{"formula": "P4/mmm TiAlN2(001) [rock salt (100)] on R-3m Bi2Se3(0001)", "xc": "r2SCAN+rVV10", "remark": "this method failed a lab check: work of separation", "work of separation [J/m²]": 1.01}
{"formula": "Ca(001)/Mo₂C(111) (ζ-Fe2N structure) stack", "xc": "r2SCAN+rVV10", "work of separation [J/m²]": 2.23, "work of adhesion (at most twice the metal's surface energy) [J/m²]": 1.10, "contact angle [degrees]": 0, "spacing [Å]": 1.55}
{"formula": "Al(100) grown on AgYTe₂(001)", "xc": "r2SCAN+rVV10", "remark": "this method failed a lab check: work of separation", "work of separation [J/m²]": 0.54}
{"formula": "P-3m1 BaMg2As2(10-11) on Cmc21 Gd3GaO6(110)", "xc": "r2SCAN+rVV10", "work of separation [J/m²]": 0.96, "shortest distance across [Å]": 1.99, "interface dipole [eV]": 0.84}
{"formula": "La₂SiO₅(010) grown on CdZnTe₂(100) [zincblende (110)]", "xc": "r2SCAN+rVV10", "work of separation [J/m²]": 0.82, "shortest distance across [Å]": 2.24, "interface dipole [eV]": -1.88}
{"formula": "Mo(110) on Ni2Si(101) (Co2Si structure)", "xc": "r2SCAN+rVV10", "work of separation [J/m²]": 4.65, "work of adhesion (at most twice the metal's surface energy) [J/m²]": 4.65, "contact angle [degrees]": 68, "spacing [Å]": 1.88}
{"formula": "Cu3Au(111) on MoO2(100) (tugarinovite structure)", "xc": "r2SCAN+rVV10", "work of separation [J/m²]": 1.22, "work of adhesion (at most twice the metal's surface energy) [J/m²]": 1.22, "contact angle [degrees]": 104, "spacing [Å]": 1.96}
{"formula": "Cd(0001)/Si₂N₂O(110) (sinoite structure) stack", "xc": "r2SCAN+rVV10", "remark": "this method failed its lab check", "work of separation [J/m²]": 0.89, "work of adhesion (at most twice the metal's surface energy) [J/m²]": 0.89, "contact angle [degrees]": 20}
{"formula": "TiAl(101)/SiC(110) (zinc blende structure) stack", "xc": "r2SCAN+rVV10", "remark": "this method failed its lab check", "work of separation [J/m²]": 3.32, "work of adhesion (at most twice the metal's surface energy) [J/m²]": 3.32, "contact angle [degrees]": 51}
{"formula": "Pnma IrSi(010) on F-43m ZnSe(110)", "xc": "r2SCAN+rVV10", "remark": "this method failed a lab check: work of separation", "work of separation [J/m²]": 1.19}
{"formula": "Zn(0001)/VSi₂(112̄1) (C40 structure) stack", "xc": "r2SCAN+rVV10", "work of separation [J/m²]": 1.82, "work of adhesion (at most twice the metal's surface energy) [J/m²]": 1.15, "contact angle [degrees]": 0, "spacing [Å]": 1.93}
{"formula": "Nb₂C(011) grown on CdGeAs₂(100)", "xc": "r2SCAN+rVV10", "remark": "this method failed a lab check: work of separation", "work of separation [J/m²]": 2.47}
{"formula": "ZrSi₂(001) grown on ZrCl₂(0001)", "xc": "r2SCAN+rVV10", "remark": "this method failed a lab check: work of separation", "work of separation [J/m²]": 0.30}
{"formula": "FeRh(110) grown on GaSb(110)", "xc": "r2SCAN+rVV10", "remark": "this method failed a lab check: work of separation", "work of separation [J/m²]": 2.16}
{"formula": "AgYTe₂(100) grown on GdTaO₄(111̄)", "xc": "r2SCAN+rVV10", "work of separation [J/m²]": 0.50, "shortest distance across [Å]": 2.12, "interface dipole [eV]": 0.80}
{"formula": "SrS(100) grown on AgCd₂GaS₄(100)", "xc": "r2SCAN+rVV10", "work of separation [J/m²]": 0.47, "shortest distance across [Å]": 2.65, "interface dipole [eV]": -1.90}
{"formula": "W(110) on Ta-ended TaN(10−11) (tungsten carbide structure)", "xc": "r2SCAN+rVV10", "work of separation [J/m²]": 5.33, "work of adhesion (at most twice the metal's surface energy) [J/m²]": 5.33, "contact angle [degrees]": 69, "spacing [Å]": 2.24}
{"formula": "SiTe₂(011̄1) grown on cubic NbN(100)", "xc": "r2SCAN+rVV10", "work of separation [J/m²]": 1.37, "shortest distance across [Å]": 2.66, "contact potential [eV]": 2.03}
{"formula": "InGaSb₂(112) [zincblende (110)] grown on Gd₂O₃(110)", "xc": "r2SCAN+rVV10", "work of separation [J/m²]": 0.55, "shortest distance across [Å]": 2.12, "interface dipole [eV]": 1.18}
{"formula": "P-6m2 NbN(10-10) on R-3 Zn2SiO4(11-20)", "xc": "r2SCAN+rVV10", "remark": "this method failed a lab check: work of separation", "work of separation [J/m²]": 1.02}
{"formula": "P63/mcm Ti5Si3(10-10) on Pmmn Cu3Al(100)", "xc": "r2SCAN+rVV10", "work of separation [J/m²]": 3.48, "shortest distance across [Å]": 2.37, "contact potential [eV]": -1.29}
{"formula": "Fd-3m NdPt2(111) on P21212 As2SO6(001)", "xc": "r2SCAN+rVV10", "remark": "this method failed a lab check: work of separation", "work of separation [J/m²]": 2.43}
{"formula": "P31c Si3N4(10-10) on R-3 ZnSnF6(01-12)", "xc": "r2SCAN+rVV10", "work of separation [J/m²]": 1.81, "shortest distance across [Å]": 1.59, "interface dipole [eV]": -1.29}
{"formula": "two-layer CuC₂NH₂Br", "xc": "r2SCAN+rVV10", "work of separation [J/m²]": 0.275, "shear stiffness [GPa/nm]": 13.5, "gap between the layers' outermost nuclei [Å]": 1.976}
{"formula": "TiAl₃(101) grown on V₂O₅(001)", "xc": "r2SCAN+rVV10", "remark": "this method failed a lab check: work of separation", "work of separation [J/m²]": 3.54}
{"formula": "AgInSe₂(101) grown on HgCdTe₂(100) [zincblende (110)]", "xc": "r2SCAN+rVV10", "work of separation [J/m²]": 0.53, "shortest distance across [Å]": 2.70, "interface dipole [eV]": 0.40}
{"formula": "P42/mnm TaO2(110) on P4/mmm FePd(100)", "xc": "r2SCAN+rVV10", "work of separation [J/m²]": 1.54, "shortest distance across [Å]": 1.94, "contact potential [eV]": 0.52}
{"formula": "I4/mmm OsAl2(101) on P-3m1 MgAl2C2(0001)", "xc": "r2SCAN+rVV10", "work of separation [J/m²]": 2.28, "shortest distance across [Å]": 2.08, "interface dipole [eV]": 0.93}
{"formula": "CuInS₂(110) grown on AlInP₂(100) [zincblende (110)]", "xc": "r2SCAN+rVV10", "work of separation [J/m²]": 1.73, "shortest distance across [Å]": 2.27, "interface dipole [eV]": -0.12}
{"formula": "NiAl(110)/MgO(001) (rock salt structure) stack", "xc": "r2SCAN+rVV10", "remark": "this method failed a lab check: a work of adhesion's change between two substrates", "work of separation [J/m²]": 0.68, "work of adhesion (at most twice the metal's surface energy) [J/m²]": 0.68, "contact angle [degrees]": 131}
{"formula": "Fm-3m Al(100) on Fm-3m HoS(100)", "xc": "r2SCAN+rVV10", "work of separation [J/m²]": 1.35, "shortest distance across [Å]": 3.02, "contact potential [eV]": 1.88}
{"formula": "Cs₂PtC₂(101̄0) grown on ferroelectric orthorhombic ZrO₂(210)", "xc": "r2SCAN+rVV10", "work of separation [J/m²]": 0.87, "shortest distance across [Å]": 2.80, "interface dipole [eV]": -2.89}